DFT results

* tetragonal Ru$_2$WNb$_2$Ta (#99), +1.5% equibiaxial strain in (110): DFT (LDA) density of states within about 0.2 eV of the Fermi energy 0.834 states/eV per atom, strain energy per atom 7.624 meV per atom, mean in-plane stress σ$_∥$ (positive = tensile) 5.223 GPa
* Pt3Cd3Sn2 (Pmm2): revPBE density of states within about 0.2 eV of the Fermi energy 0.367 states/eV per atom
* tetragonal PbZnPdRu (#99), -1.6% equibiaxial strain in (001): DFT-PBE density of states within about 0.2 eV of the Fermi energy 0.489 states/eV per atom, average Fermi velocity 4.455 10⁵ m/s, mean in-plane stress σ$_∥$ (positive = tensile) -1.331 GPa
* Mn3AlSi (Pm-3m), at 10 GPa: DFT (LDA) density of states within about 0.2 eV of the Fermi energy 1.380 states/eV per atom, spin polarisation in the vicinity of the Fermi level -44.67 %, maximum local spin moment 1.185 μB
* cubic V (#229), +1% equibiaxial strain in (110): DFT-r2SCAN density of states within about 0.2 eV of the Fermi energy 1.671 states/eV per atom, average Fermi velocity 4.091 10⁵ m/s, strain energy per atom 1.155 meV per atom, mean in-plane stress σ$_∥$ (positive = tensile) 1.354 GPa
* tetragonal HgHf$_2$N$_2$ (#99): rSCAN density of states within about 0.2 eV of the Fermi energy 0.401 states/eV per atom
* SnGe (I-4m2): DFT-PBEsol density of states within about 0.2 eV of the Fermi energy 0.430 states/eV per atom, average Fermi velocity 12.54 10⁵ m/s
* rutile VO$_2$ (#136): RPBE density of states within about 0.2 eV of the Fermi energy 0.535 states/eV per atom, spin polarisation in the vicinity of the Fermi level 99.90 %, maximum local spin moment 1.082 μB